YSc2Al2GaN6 (C2) by r2SCAN meta-GGA → mh* (harmonic average over directions) 0.472 m_e, energy relative to the composition-weighted average of YSc4GaN6 and YAl4GaN6 in their C2 forms 58.99 meV/atom
tetragonal K2 Na1 S4 Sb1 (I-42m, no. 121) by r2SCAN meta-GGA → mh* (harmonic average over directions) 1.450 m_e, Hill shear modulus 7.39 GPa, modulus of elasticity (Hill average) 19.73 GPa, maximum zone-centre vibrational frequency of the computational cell 369.4 cm⁻¹, νH 0.336, longitudinal acoustic velocity (polycrystalline average) 3.317 km/s
tetragonal As3 Ca2 Cs4 Rb1 (I4/mmm, no. 139) by AM05 → mh* (harmonic average over directions) 0.699 m_e, energy relative to the composition-weighted average of Rb5Ca2As3 and Cs5Ca2As3 in their I4/mmm forms 5.118 meV/atom
orthorhombic Ge1 O4 Si1 (Pmmm, no. 47) by DFT (PBE) → mh* (harmonic average over directions) 1.350 m_e
tetragonal Br1 Cl1 Li2 (P4/mmm, no. 123) by DFT-LDA → mh* (harmonic average over directions) 1.009 m_e, Hill shear modulus 23.89 GPa, modulus of elasticity (Hill average) 58.83 GPa, energy relative to the composition-weighted average of LiCl and LiBr in their Fm-3m forms 16.60 meV/atom, νH 0.231, longitudinal acoustic velocity (polycrystalline average) 4.679 km/s
tetragonal Cl12 Cs4 Pb1 Sn1 (P4/mmm, no. 123) by PBE+D3 (remark: doubtful) → mh* (harmonic average over directions) 1.755 m_e
rhombohedral cadmium metasilicate (R32, no. 155) by AM05 (remark: doubtful) → mh* (harmonic average over directions) 1.287 m_e
triclinic Ge1 O8 Si2 Sn1 (P1, no. 1) by RPBE (remark: doubtful) → mh* (harmonic average over directions) 4.814 m_e
WTeS (C2/m), sheet, 2 layers by vdW-DF2 → mh* (harmonic average over directions) 1.253 m_e
Mg2ZnCl6 (C2/m) by PBE+D3(BJ) → mh* (harmonic average over directions) 1.487 m_e
orthorhombic F2 La1 N2 Ta1 (Cmc2_1, no. 36) by DFT (PBE) → mh* (harmonic average over directions) 1.672 m_e
monoclinic Al1 As3 Ga1 In1 (Cc, no. 9) by DFT (PBEsol) → mh* (harmonic average over directions) 0.102 m_e, energy relative to the composition-weighted average of In2GaAs3 and Al2GaAs3 in their Imm2 forms 1.153 meV/atom
monoclinic Ba2 Ge1 S1 Se2 Te1 (Pm, no. 6) by r2SCAN meta-GGA → mh* (harmonic average over directions) 0.585 m_e
monoclinic Al1 Ga2 Lu1 O6 (Cm, no. 8) by DFT (PBE) → mh* (harmonic average over directions) 0.858 m_e
rhombohedral Al1 Lu1 O6 Sc1 Y1 (R3, no. 146) by DFT (PBEsol) → mh* (harmonic average over directions) 1.859 m_e, Hill shear modulus 79.08 GPa, modulus of elasticity (Hill average) 205.5 GPa, c11 318.3 GPa, c12 152.9 GPa, c13 110.7 GPa
TiSiC2 (P63mc) by DFT (PBE) (remark: doubtful) → mh* (harmonic average over directions) 1.620 m_e